First-principles data

Compound & Symmetry & System & Theory & Remark & Formation enthalpy [eV] \\
\hline
monoclinic Ag2Cs3P2Rb & Pm & neutral rubidium-on-silver antisite defect, 32-atom cell, from the pure elements & PET-OMat-S (machine-learned potential) & - & 1.57 \\
monoclinic C4Hf6N3Nb & Cm & neutral carbon monovacancy (site 3 of 4), 42-atom cell, from the pure elements & PET-MAD-S 1.6 (machine-learned potential) & - & 1.73 \\
tetragonal FePd7 & I4/mmm & neutral iron-on-palladium antisite defect (next to 4 Fe and 8 Pd), 32-atom cell, Fe-rich & PET-OMat-S (machine-learned potential) & - & -0.32 \\
tetragonal Cu8Sb & I4/mmm & neutral copper monovacancy (next to 11 Cu and 1 Sb), 27-atom cell, Cu-rich & PBEsol & - & 1.04 \\
Sc5Se4 & I4/m & neutral Sc vacancy (5-fold site), 27-atom cell, Sc-rich & r²SCAN & - & 0.74 \\
tetragonal BiRh4Sn3Sr2 & P-4m2 & neutral strontium monovacancy, 30-atom cell, from the pure elements & LDA & doubtful: it includes the strain energy of another functional's geometry & 4.05 \\
tetragonal Cu6PdRh & P4/mmm & neutral rhodium-on-copper antisite defect (next to 8 Cu, 2 Pd and 2 Rh), 32-atom cell, from the pure elements & OFR2 & doubtful: it includes the strain energy of another functional's geometry & 0.37 \\
trigonal BiBr6HgRb & P312 & neutral interstitial argon, 27-atom cell, from the pure elements & PBEsol+D3(BJ) & doubtful: it includes the strain energy of another functional's geometry & 0.17 \\